Computed values

DFT-r2SCAN gives Cu3AsTe2Se2 in C2 a lowest zone-center optical phonon frequency (negative if imaginary) of 59.10 cm-1.
DFT-r2SCAN predicts that FeSi2 in P4/mmm has a lowest zone-center optical phonon frequency (negative if imaginary) of 240.2 cm-1.
DFT-PBEsol gives NbCuZn in Cmcm a lowest zone-center optical phonon frequency (negative if imaginary) of 82.27 cm-1, an electron-phonon coupling parameter of 0.660 and an electronic mean free path at room temperature of 2.279 nm.
SevenNet-l3i5 (machine-learned potential) gives L10 FeNi (+1% isotropic strain within the (110) plane) a lowest zone-center optical phonon frequency (negative if imaginary) of 172.0 cm-1.
PET-OMat-S (machine-learned potential) gives MoNiTi2 in P4/mmm a lowest zone-center optical phonon frequency (negative if imaginary) of 117.9 cm-1.
DFT-r2SCAN predicts that CuO3Sr2 in Immm (ε_[001] = +2%, uniaxial) has a lowest zone-center optical phonon frequency (negative if imaginary) of 116.4 cm-1.
DFT-r2SCAN gives Al4AsN2Sb in Pmm2 a lowest zone-center optical phonon frequency (negative if imaginary) of 74.40 cm-1.
BLYP predicts that LiO in P42/mnm (ε_[100] = +0.8%, uniaxial) has a lowest zone-center optical phonon frequency (negative if imaginary) of 137.7 cm-1.
DFT-PBEsol predicts that Si6Ti2Zr in C222 has a lowest zone-center optical phonon frequency (negative if imaginary) of 135.5 cm-1, an electron-phonon coupling parameter of 0.368 and an electronic mean free path at room temperature of 7.926 nm.
PET-OMat-S (machine-learned potential) predicts that LaPtSi in I41md (-1% biaxial strain in the (001) plane) has a lowest zone-center optical phonon frequency (negative if imaginary) of 65.11 cm-1.
DFT-PBEsol predicts that ScGa2Al3 in P-4m2 has a lowest zone-center optical phonon frequency (negative if imaginary) of 81.72 cm-1.
PET-OMat-S (machine-learned potential) predicts that SrMn2P2 in P-3m1 (on the lattice of CaMn2P2) has a lowest zone-center optical phonon frequency (negative if imaginary) of 155.0 cm-1.
DFT-PBEsol predicts that LiCuSe in P-6m2 has a lowest zone-center optical phonon frequency (negative if imaginary) of 75.78 cm-1.
DFT-r2SCAN gives Ge2Nb in I4/mmm a lowest zone-center optical phonon frequency (negative if imaginary) of 155.6 cm-1.
MACE-MPA-0 (machine-learned potential) gives AgCa4Mg in P4/mmm a lowest zone-center optical phonon frequency (negative if imaginary) of 54.78 cm-1.
DFT-r2SCAN predicts that CaP2Ru2 in I4/mmm has a lowest zone-center optical phonon frequency (negative if imaginary) of 158.7 cm-1.